AuBe5-type HfNi5
functional: r2SCAN
unscreened intraband plasma energy: 2.87 eV
energy of the lowest plasmon mode: 9.68 eV
LSPR quality factor −ε′/ε″ (λ = 633 nm): 0.49
fraction of incident sunlight absorbed by an opaque specimen: 35 %
daylight transmission at 10 nm thickness: 23 %
absorptive part ε_2 of the interband dielectric function averaged from 800 to 2500 nm: 64

FeInO (space group P4/mmm)
functional: r²SCAN+rVV10
unscreened intraband plasma energy: 5.29 eV
energy of the lowest plasmon mode: 9.99 eV
LSPR quality factor −ε′/ε″ (λ = 633 nm): 0.72
fraction of incident sunlight absorbed by an opaque specimen: 31 %
daylight transmission at 10 nm thickness: 34 %
absorptive part ε_2 of the interband dielectric function averaged from 800 to 2500 nm: 26

V2MnCo3Ga2 (space group Pn-3m)
functional: r2SCAN
unscreened intraband plasma energy: 2.05 eV
energy of the lowest plasmon mode: 16.88 eV
fraction of incident sunlight absorbed by an opaque specimen: 45 %
daylight transmission at 10 nm thickness: 11 %
absorptive part ε_2 of the interband dielectric function averaged from 800 to 2500 nm: 29

TaPd12Ga3 (space group P4/mmm)
functional: r2SCAN
unscreened intraband plasma energy: 3.24 eV
lowest bare plasma energy over all polarisations: 2.36 eV
LSPR quality factor −ε′/ε″ (λ = 633 nm): 0.02
fraction of incident sunlight absorbed by an opaque specimen: 39 %
daylight transmission at 10 nm thickness: 13 %
hyperbolic bandwidth: 0.00 eV

MgIn2Bi (space group P4/mmm)
functional: r²SCAN+rVV10
unscreened intraband plasma energy: 7.66 eV
energy of the lowest plasmon mode: 11.73 eV
LSPR quality factor −ε′/ε″ (λ = 633 nm): 0.67
fraction of incident sunlight absorbed by an opaque specimen: 23 %
daylight transmission at 10 nm thickness: 14 %
hyperbolic bandwidth: 0.00 eV

ThAg2 (space group P6/mmm)
functional: r2SCAN
unscreened intraband plasma energy: 4.03 eV
lowest bare plasma energy over all polarisations: 3.92 eV
energy of the lowest plasmon mode: 11.30 eV
LSPR quality factor −ε′/ε″ (λ = 633 nm): 0.77
fraction of incident sunlight absorbed by an opaque specimen: 34 %
daylight transmission at 10 nm thickness: 30 %

Pt3Zn3Ga (space group R-3m)
functional: r2SCAN
unscreened intraband plasma energy: 4.90 eV
lowest bare plasma energy over all polarisations: 4.79 eV
energy of the lowest plasmon mode: 13.14 eV
LSPR quality factor −ε′/ε″ (λ = 633 nm): 1.0
fraction of incident sunlight absorbed by an opaque specimen: 31 %
daylight transmission at 10 nm thickness: 39 %

Mg3Ag2Al7 (space group R-3m)
functional: r2SCAN
unscreened intraband plasma energy: 6.05 eV
lowest bare plasma energy over all polarisations: 3.86 eV
energy of the lowest plasmon mode: 13.34 eV
LSPR quality factor −ε′/ε″ (λ = 633 nm): 0.75
fraction of incident sunlight absorbed by an opaque specimen: 22 %
daylight transmission at 10 nm thickness: 11 %

YCI (space group C2/m)
functional: r²SCAN+rVV10
unscreened intraband plasma energy: 2.86 eV
lowest bare plasma energy over all polarisations: 0.58 eV
energy of the lowest plasmon mode: 2.29 eV
width of the transparent region above the plasmon frequency: 0.35 eV
fraction of incident sunlight absorbed by an opaque specimen: 61 %
daylight transmission at 10 nm thickness: 87 %

TiNb2V (space group P4/mmm)
functional: r2SCAN
unscreened intraband plasma energy: 5.42 eV
lowest bare plasma energy over all polarisations: 5.34 eV
energy of the lowest plasmon mode: 10.28 eV
fraction of incident sunlight absorbed by an opaque specimen: 36 %
daylight transmission at 10 nm thickness: 21 %
hyperbolic bandwidth: 0.00 eV

La2Ni4Cu5 (space group Fmmm)
functional: r2SCAN
unscreened intraband plasma energy: 3.25 eV
lowest bare plasma energy over all polarisations: 2.87 eV
energy of the lowest plasmon mode: 10.34 eV
LSPR quality factor −ε′/ε″ (λ = 633 nm): 0.38
fraction of incident sunlight absorbed by an opaque specimen: 37 %
daylight transmission at 10 nm thickness: 26 %

ZrNiPtIn (space group F-43m)
functional: r2SCAN
unscreened intraband plasma energy: 4.52 eV
energy of the lowest plasmon mode: 13.86 eV
fraction of incident sunlight absorbed by an opaque specimen: 47 %
daylight transmission at 10 nm thickness: 30 %
absorptive part ε_2 of the interband dielectric function averaged from 800 to 2500 nm: 30

Sr2MgPt3Ge4 (space group P-4m2)
functional: r2SCAN
unscreened intraband plasma energy: 4.77 eV
lowest bare plasma energy over all polarisations: 3.84 eV
energy of the lowest plasmon mode: 13.54 eV
LSPR quality factor −ε′/ε″ (λ = 633 nm): 0.60
fraction of incident sunlight absorbed by an opaque specimen: 39 %
daylight transmission at 10 nm thickness: 41 %

BaPdZn2 (space group R3m)
functional: r2SCAN
unscreened intraband plasma energy: 4.97 eV
lowest bare plasma energy over all polarisations: 3.22 eV
energy of the lowest plasmon mode: 6.36 eV
LSPR quality factor −ε′/ε″ (λ = 633 nm): 0.88
fraction of incident sunlight absorbed by an opaque specimen: 37 %
daylight transmission at 10 nm thickness: 47 %

NbRuRhAu (space group Pmmm)
functional: r2SCAN
unscreened intraband plasma energy: 4.50 eV
lowest bare plasma energy over all polarisations: 3.89 eV
energy of the lowest plasmon mode: 12.98 eV
fraction of incident sunlight absorbed by an opaque specimen: 35 %
daylight transmission at 10 nm thickness: 9 %
hyperbolic bandwidth: 0.00 eV

ZrNb3Sn2C2 (space group P3m1)
functional: r2SCAN
unscreened intraband plasma energy: 4.84 eV
lowest bare plasma energy over all polarisations: 2.94 eV
energy of the lowest plasmon mode: 17.92 eV
fraction of incident sunlight absorbed by an opaque specimen: 42 %
daylight transmission at 10 nm thickness: 30 %
hyperbolic bandwidth: 0.00 eV